DFT results

At the DFT (PBEsol) level, Sc5Al2N7 (space group C2/m) (remark: doubtful: the gap is so narrow that the bands may be inverted) shows a mean electron effective mass of 0.27 m_e. When unstrained ZnS (phase not stated) is measured, the electron mass is 0.28 m_e (at Γ). At the DFT (PBE) level, 8H-ZnS (space group P63mc) (+0.8% biaxial strain in the (0001) plane) shows a mean electron effective mass of 0.17 m_e.